Computed values

Zr3Al in Pm-3n by DFT-r2SCAN → magnetisation 0.052 T, spin polarisation at Fermi level 36 %
Sr11P10 in I4/mmm by r2SCAN+rVV10 → magnetisation 0.005 T, spin polarisation at Fermi level 73 %
NbFe2Ni8 in C2/m, no. 12 by DFT-r2SCAN → magnetisation 0.89 T, spin polarisation at Fermi level -40 %
Sc2AgC in R-3m, no. 166 by DFT-r2SCAN → magnetisation 0.17 T, spin polarisation at Fermi level 48 %